Computed values

PET-OMAD-S (machine-learned potential) run on Tl₂AsBi [I4̄2d] finished: volume = 34.8 Å³ per atom
HSE run on K₂Li₂ZrSe₄ [C2/m] finished: theoretical smallest direct gap = 1.738 eV